DFT results

* wurtzite SrO in which 1 Sr atoms are replaced by Be, in 16 formula units, P1, zero stress: r²SCAN+rVV10 (remark: not checked against measurements; the wurtzite cell's phonons weren't tested) smallest unit-cell parameter 4.249 angstrom, intermediate unit-cell length 4.304 angstrom, largest unit cell length 5.105 angstrom, formula unit volume Vfu 39.20 Å³, largest displacement magnitude u_max from ideal positions 0.80 angstrom